When single V adatom on a free-standing pristine 1T-ZrS2 monolayer is calculated with HSE06+rVV10 on r²SCAN+rVV10 geometries (remark: not checked against measurements; assumes that the spin changes freely), the barrier to pass through the sheet from where it lands is 2.67 eV. We ran RPBE on r²SCAN+rVV10 geometries on one In atom on an ideal, vacancy-free hexagonal bilayer SiO2 film (free-standing) (remark: not checked against measurements) and found that its barrier to pass through the sheet from where it lands is 2.26 eV. When one aluminum atom on an unsupported 1T-PtS2 monolayer with two sulfur vacancies, one on each side, at the closest possible distance is calculated with rev-vdW-DF2 on r²SCAN+rVV10 geometries (remark: not checked against measurements; the empty opening is metastable; a trap on the path costs more to leave; leaving the opening costs more), the barrier to pass through the sheet from where it lands is 0.53 eV. We ran r²SCAN+rVV10 on one Cu atom on free-standing monolayer 1H-MoSe2 with one Mo vacancy (remark: not checked against measurements; leaving the opening costs more) and found that its barrier to pass through the sheet from where it lands is 0.08 eV and its barrier to pass through the sheet from its deepest site is 0.22 eV. When single Ca atom on free-standing graphene with a six-atom vacancy (one ring removed) whose 6 edge atoms are substituted by N is calculated with r²SCAN+rVV10 (remark: not checked against measurements; the atom falls into the opening, which then holds it; leaving the opening costs more), the barrier to pass through the sheet from where it lands is 0.00 eV. We ran HSE06+rVV10 on r²SCAN+rVV10 geometries on one manganese atom on an unsupported 1T-SnS2 monolayer with two sulfur vacancies, one on each side, at the closest possible distance (remark: not checked against measurements) and found that its barrier to pass through the sheet from where it lands is 1.64 eV. We ran rev-vdW-DF2 on r²SCAN+rVV10 geometries on single Bi atom on free-standing monolayer 1H-MoS2 with a V_MoS3 vacancy complex (one Mo and three neighbouring S, cut from the upper face) (remark: not checked against measurements; leaving the opening costs more) and found that its barrier to pass through the sheet from where it lands (from above) is 1.57 eV and its barrier to pass through the sheet from where it lands (from below) is 1.51 eV. We ran RPBE on r²SCAN+rVV10 geometries on Ca adatom on a free-standing 1H-MoS2 monolayer with a V_S2 column vacancy (top and bottom S of the same column missing) (remark: not checked against measurements) and found that its barrier to pass through the sheet from where it lands is 6.21 eV. When Ni/1H-MoS2 free-standing monolayer with two adjacent top-face S monovacancies (one Ni atom) is calculated with RPBE on r²SCAN+rVV10 geometries (remark: not checked against measurements; the top is a crossing of two electronic states; assumes that the spin changes freely), the barrier to pass through the sheet from where it lands (from above) is 3.13 eV and the barrier to pass through the sheet from where it lands (from below) is 2.31 eV. We ran RPBE on r²SCAN+rVV10 geometries on one Ir atom on free-standing monolayer 1T-PtS2 with two S vacancies, one in each face and as close as they can be (remark: not checked against measurements; the empty opening is metastable; a trap on the path costs more to leave; leaving the opening costs more) and found that its barrier to pass through the sheet from where it lands is 1.50 eV. We ran HSE06+rVV10 on r²SCAN+rVV10 geometries on one Sn atom on free-standing monolayer 1H-MoS2 with a vacancy of one Mo and three of its S neighbours (cut from the upper face) (remark: not checked against measurements; leaving the opening costs more) and found that its barrier to pass through the sheet from where it lands (from above) is 0.38 eV and its barrier to pass through the sheet from where it lands (from below) is 0.47 eV. We ran r²SCAN+rVV10 on Cs on pristine free-standing 1L h-BN (single atom) (remark: not checked against measurements) and found that its barrier to pass through the sheet from where it lands is 13.61 eV. When one tungsten atom on an unsupported 1T-SnS2 monolayer with two sulfur vacancies, one on each side, at the closest possible distance is calculated with rev-vdW-DF2 on r²SCAN+rVV10 geometries (remark: not checked against measurements; a trap on the path costs more to leave), the barrier to pass through the sheet from where it lands is 1.17 eV. When Hf on pristine free-standing 1L h-BN (single atom) is calculated with r²SCAN+rVV10 (remark: not checked against measurements), the barrier to pass through the sheet from where it lands is 3.60 eV. We ran RPBE on r²SCAN+rVV10 geometries on one Sn atom on a perfect, vacancy-free 1H-MoSe2 ML sheet (freestanding) (remark: not checked against measurements; assumes that the spin changes freely) and found that its barrier to pass through the sheet from where it lands is 4.61 eV. We ran rev-vdW-DF2 on r²SCAN+rVV10 geometries on one Ag atom on free-standing monolayer 1H-MoS2 with two S vacancies, one in each face and as close as they can be (remark: not checked against measurements) and found that its barrier to pass through the sheet from where it lands is 4.21 eV.